- diamond cubic silicon (Fd-3m, cubic), Ni-N pair (Ni_i–N_Si), spin-polarized, total moment 1 μB at charge state 0 and 0 μB at charge state -1: HISS (remark: such values missed their lab check) full width at half maximum of the emission band at 0 K for electron capture at charge 0 0.14 eV, photoluminescence linewidth at 0 K for recombination of a valence-band hole with the defect in charge state -1 0.13 eV
- Ga-Zn-O in the amorphous phase (Ga:Zn at. ratio 1:1), Zn atom (bonded to 4 O; 3.28 Å from the defect) at an O vacancy (charge 0; the missing O was bonded to 1 Ga and 3 Zn; nearest metals Zn at 1.6 Å, Ga at 1.6 Å, Zn at 1.8 Å, Ga at 3.0 Å and Zn at 3.0 Å): r2SCAN meta-GGA (remark: not checked against measurements; a learned potential made the glass; with the core hole its sign may differ) Zn 1s XPS binding energy shift (initial-state approximation) referenced to the mean of all Zn sites in the defect-free film -0.40 eV, Zn 1s BE shift (initial state only, same atom, defective minus pristine) -0.06 eV
- reaction Hf(cyclo[C(CH2)CHCHCHCH])(MeCp)* → Hf(MeCp)* + cyclo[C(CH2)CHCHCHCH]* on Si-terminated HfSi(210) (axes b < c < a): RPBE//rev-vdW-DF2 (remark: an adsorbate's ring lies on the surface, and has nearly left its metal) transition-state energy relative to the adsorbed reactant 0.64 eV
- short-circuited NiAl(001)/Zn0.67Mg0.33O(0001)/NiAl(001) capacitor with a wurtzite film and Al-terminated electrodes, t = 8 cation planes, ordered alloy with the scarcer cation in zigzag chains, NiAl (CsCl structure) with in-plane lattice set to the film's, uniformly polarized: r2SCAN+rVV10 (remark: not checked against measurements; an interface reacted) through-thickness strain in the middle of the film relative to bulk strained to the same in-plane lattice 0.2 %
- gas-phase dissociative ionization e⁻ + VH(vinyl)3 → VH(vinyl)2 + C2H3⁺ + 2 e⁻: CCSD(T)//ωB97X-D3(BJ) (remark: not checked against measurements; some of this molecule's thresholds have a large triples correction) thermochemical threshold Eth(0 K) 11.01 eV
- zinc-blende SiGe (F-43m), Hg on Si's site, an ordered alloy, charge -1, spin 1/2, about Cs symmetry, nucleus: Si with 4 Ge at 2.38 to 2.41 Å, 6.2 Å from the atom with the most spin: PBEsol on HSE06 geometries (remark: sensitive to the k-mesh; the isotropic part lacks core polarization) ²⁹Si Fermi contact term -8.10 MHz, ²⁹Si anisotropic hyperfine parameter b (with A∥ = a + 2b) -2.81 MHz
- bare hexagonal La2O3(0001), C atom (bonded to 3 H and Si; one of 6 alike) of intact adsorbed SiMe3(NHSiMe3), coverage 0.83 per nm²: PBEsol ΔSCF on r2SCAN+rVV10 geometries (remark: its lab check passed, but had no case like this; a little less sure, as it converged slowly) BE(C 1s) relative to E_vac of the surface prior to adsorption (single-line experimental calibration) 289.14 eV
- amorphous Ga2O3 (a-Ga2O3), O atom (bonded to 3 Ga; 3.53 Å from the defect) at interstitial H (charge +1; as a hydroxyl; nearest metals Ga at 2.4 Å, Ga at 2.7 Å, Ga at 3.1 Å, Ga at 3.3 Å and Ga at 3.3 Å): r2SCAN meta-GGA (remark: not checked against measurements; a learned potential made the glass; without the cell's charged background, about 0.2 eV higher per unit of positive charge; with the core hole its sign may differ) O 1s XPS binding energy shift (initial-state approximation) referenced to the mean of all O sites in the defect-free film 0.27 eV, O 1s BE shift (initial state only, same atom, defective minus pristine) 0.16 eV
- ZrSi2 (Cmcm), Pd migration by the vacancy mechanism, on Si's site, paired with a vacancy of Si, axes c < a < b: optB86b-vdW on r2SCAN geometries (remark: not checked against measurements) vacancy–solute binding energy, positive for attraction -0.23 eV
- cubic boron nitride, Hf–vacancy pair moving on the B sublattice, path: the lowest for long-range travel, charge -2: r2SCAN meta-GGA (remark: not checked against measurements) lowest eigenvalue of the saddle-point elastic dipole tensor relative to the orientation-averaged ground state (positive for lattice expansion) -23.5 eV, intermediate principal value of the saddle-point elastic dipole tensor relative to the orientation-averaged ground state (positive = expansive) 5.9 eV, largest principal value of the saddle-point elastic dipole tensor relative to the orientationally averaged ground-state dipole tensor (positive for lattice expansion) 26.1 eV
- bulk diffusion of In in fcc Rh: r2SCAN meta-GGA (remark: this method missed its lab check) activation energy of diffusion, Ea, with any defect formation energy included 3.43 eV
- diamond-cubic Ge (Fd-3m), Al on Ge's site next to N on Ge's site, net spin 1 μB at charge -1 and 0 μB at charge -2: HSE06 hybrid DFT (remark: one charge is never the lowest (negative U); the carrier changes its orbital on the way; from an extrapolated curve; such barriers missed their lab check, and real ones can be far lower) Eb,p (classical, CC diagram, q = -2 before capture) 0.01 eV
- Si44O66 model of amorphous SiOₓ with x = 1.5, reaction Si-O + NH3 → Si-NH2 + H-O of one molecule with one Si-O bond, site selected for a low-lying product state, Si–O distance 1.63 Å, first shell of 4 O for the attacked Si and 2 Si for the leaving O, Si–O–Si = 153°: r2SCAN on r2SCAN+rVV10 geometries (remark: not checked against measurements; the glass is a bond-switching model) energy of the unreacted molecule adjacent to the bond vs. the isolated molecule and guest-free glass -0.16 eV
- a Ga vacancy near the interface of pseudomorphic Al0.25Ga0.75N on GaN(0001), 3.6 Å into the GaN from interface 1, the Ga face, (0001), of GaN against Al0.25Ga0.75N, at a site bonded to 4 N, Fermi level at the VBM of GaN, against α-Ga: r2SCAN meta-GGA (remark: one site in one model; the defect moves or rebonds away from this site; not checked against measurements) defect formation energy in charge state +3 7.06 eV, defect formation energy in charge state +2 7.44 eV
- gas-phase ion-pair formation e⁻ + BPhCl2 → BPhCl⁺ + Cl⁻ + e⁻: PBE0-D3(BJ)//ωB97X-D3(BJ) (remark: not checked against measurements) thermochemical threshold Eth(0 K) 8.03 eV
- bixbyite indium oxide (Ia-3, cubic), Mo-Al pair (Mo_In–Al_In), charge +1, spin 1, on the In site with 6 O at a mean 2.18 Å and the In site with 6 O at a mean 2.19 Å, about C1 symmetry, nucleus: O with 1 Mo at 2.01 Å, 1 Al at 2.15 Å and 2 In at 2.25 to 2.28 Å, 2.01 Å from the atom with the most spin: HSE06 hybrid DFT oxygen-17 hyperfine interaction tensor eigenvalue closest to zero 2.29 MHz, ¹⁷O HFC principal value Aii (second largest in magnitude) -5.25 MHz, oxygen-17 hyperfine interaction tensor eigenvalue farthest from zero 6.66 MHz, core contribution to the ¹⁷O Fermi contact term 0.47 MHz
- gaseous MgCp2(OH2), name: aquabis(cyclopentadienyl)magnesium: binary-encounter-Bethe (BEB) theory on Hartree-Fock orbitals with an ωB97M-V threshold (remark: this method missed its lab check) maximum total electron ionization cross section σ_max 27.3 Å²
- normal spinel magnesium aluminate, Pt interstitial defect (Pt_i): DD-RSH-CAM (remark: a lower state may be missing; spin-orbit coupling matters here, and is left out; less sure for a partly filled d or f shell; a charge may not be stable; an unsure finite-size correction; the carriers may be the host's own; the host's gap may be too wide; the guest may have taken a host atom's site; this method missed its lab check) trap level Et − Ev (4+/5+) 0.19 eV, trap depth Ec − Et (4+/5+) 9.04 eV
- 4H-silicon carbide, N-N pair (N_i–N_i), 4H polytype, charge -2, on the C site with 4 Si at 1.88 to 1.90 Å, atom: C with 2 N at 1.44 Å and 2 Si at 1.82 Å, 1.4 Å from the defect: r2SCAN meta-GGA ground-state Bader charge of C -0.59 e, Bader charge difference Δq of C (defective minus pristine crystal) 2.14 e
- N2 adsorbed on Mo(110) with a precoverage of 3.6 PF3 nm⁻², lateral cell area: 1.12 nm²: r2SCAN+rVV10//rev-vdW-DF2 (remark: the same calculation in rev-vdW-DF2 missed its lab check on clean surfaces) chemisorption or physisorption energy (negative if bound) -1.66 eV, E_ads − E_ads(clean surface), positive if weaker 0.14 eV
- β-Ga2O3 (C2/m) with Pb on 4.17% of the Ga sites (1.6×10²¹ cm⁻³), periodic array of neutral dopants, site beside 6 O, at the undoped r2SCAN lattice, site symmetry m, no spin-orbit coupling: HSE06 on r2SCAN geometries (remark: not checked against measurements; another form is close in energy, and other methods may prefer it) computed mean energy of the minority-spin Pb s level in the gap (above the valence band edge) 4.04 eV, computed bottom of the minority-spin Pb s level in the gap (above the valence band edge) 3.93 eV, computed top of the minority-spin Pb s level in the gap (above the valence band edge) 4.17 eV, filling of the minority-spin Pb s level in the gap 0.0 %, share on Pb of the minority-spin Pb s level in the gap 39 %
- Ni2Si (Pnma), Rh migration by the interstitial mechanism, axes b < a < c: r2SCAN meta-GGA q_Bader(Rh) at the transition state -1.00 e, μ(Rh) at the transition state 0 Bohr magnetons, relaxation volume ΔV_rel at the transition state 24.7 Å3, shortest Rh-Si interatomic distance at the saddle point 2.16 Å, shortest Rh-Ni interatomic distance at the saddle point 2.26 Å
- Cl-precovered Ru(0001) (5.9 Cl per nm²) with adsorbed HI, lateral cell area: 1.02 nm²: RPBE//rev-vdW-DF2 (remark: the same calculation in rev-vdW-DF2 missed its lab check on clean surfaces) chemisorption or physisorption energy (negative if bound) -0.12 eV
- monoclinic HfO2 (P21/c), S on O's site next to Sr on Hf's site, charge -2, on the O site with 3 Hf at 2.04 to 2.14 Å, atom: Hf with 6 O at 2.03 to 2.23 Å and 1 S at 2.42 Å, 2.4 Å from the defect: r2SCAN meta-GGA ground-state Bader charge of Hf 2.53 e, Bader charge difference Δq of Hf (defective minus pristine crystal) -0.12 e
- interstitial H near the interface of Al2O3 on In0.5Ga0.5As(110), 0.3 Å into the amorphous Al2O3 from interface 2, the lower (110) face of In0.5Ga0.5As against Al2O3, bonded to 1 As at charge +1, bonded to 1 As at charge -1: HSE06 hybrid DFT (remark: one site in one model; one charge is only metastable; includes a wider rearrangement of the stack; this method missed its lab check) thermodynamic charge transition level ε(0/-1) referenced to the In0.5Ga0.5As valence band maximum 0.95 eV, (0/-1) charge transition level below the CBM of In0.5Ga0.5As -0.43 eV, Et − Ev (0/-1), a-Al2O3 4.24 eV, E_CBM(a-Al2O3) − ε(0/-1) 1.20 eV
- SnAu (P63/mmc, hexagonal), NiAs prototype, fully relaxed shear in the (10-10)[-12-10] slip system: r2SCAN meta-GGA (remark: not checked against measurements; in r2SCAN an instability sets in before the peak) engineering shear strain γm corresponding to the stress maximum 31.5 %
- ordered Hf0.5Zr0.5O2 (Pc, monoclinic), Rh replacing Hf (Rh_Hf), total spin moment of 1 μB in the -2 charge state and 0 μB in the -3 charge state, with a metastable structure in the -3 charge state: DD-r2SCAN (remark: a lower electronic state was found; such values missed their lab check) Franck–Condon shift dFC in charge state -2, from the geometry of charge state -3 1.35 eV, Franck–Condon shift dFC in charge state -3, from the geometry of charge state -2 1.38 eV
- B1-phase ZnO with Al occupying 8.33% of the cation sites and 4.17% of the cation sites vacant for charge compensation, unstressed, disorder represented by a single Zn42Al4O48 quasirandom cell: HSE06 on r2SCAN+rVV10 geometries (remark: the same calculation in r2SCAN+rVV10 missed its lab check) energy relative to the wurtzite phase 201.0 meV per formula unit
- hafnium diboride (P6/mmm, hexagonal), Mg interstitial defect (Mg_i): PBEsol on r2SCAN geometries (remark: not checked against measurements; may not be converged with the cell's size; it pushes an atom of B off its site) solution energy of Mg relative to bulk Mg 11.39 eV
- zinc-blende gallium arsenide (F-43m, cubic), Sn replacing As (Sn_As), charge 0, spin 1/2, about C1 symmetry, nucleus: Ga with 3 As at 2.45 to 2.46 Å and 1 Sn at 2.54 Å, 2.54 Å from the atom with the most spin: HSE06 hybrid DFT (remark: probably depends on the cell's size; sensitive to the k-mesh) integrated spin magnetization in the atom's Voronoi volume 0.001 electrons, s-projected spin magnetization within the atom's PAW sphere -0.003 electrons, p contribution to the site's PAW-sphere spin magnetisation -0.004 electrons, atomic d spin population ρd (PAW sphere) 0.005 electrons
- Ga-Zn-O in the amorphous phase (Ga:Zn at. ratio 2:1), Zn atom (bonded to 3 O; to 4 O without the defect; 2.57 Å from the defect) at an O vacancy (charge 0; the missing O was bonded to 2 Ga and 2 Zn; nearest metals Ga at 1.6 Å, Ga at 1.8 Å, Zn at 2.5 Å, Zn at 2.6 Å and Zn at 2.8 Å): r2SCAN meta-GGA (remark: such values missed their lab check; a learned potential made the glass) QCC C_Q for Zn-67 54.8 MHz, quadrupolar asymmetry parameter ηQ 0.12
- the reaction Hf(NH3)Cp2Cl2* → Hf(NH3)Cp2Cl* + Cl* on Hf/N-terminated HfN(100): harmonic transition-state theory on r2SCAN+rVV10//rev-vdW-DF2 (remark: the same calculation in rev-vdW-DF2 missed its lab check on barriers; no saddle, as the path falls straight to the products) log10 kf(200 °C) in s⁻¹ 8.5, log10 kf(300 °C) in s⁻¹ 9.4, log10 kf(400 °C) in s⁻¹ 9.9, log10 of the backward rate constant in site⁻¹ s⁻¹ at 300 °C and unit coverages 4.4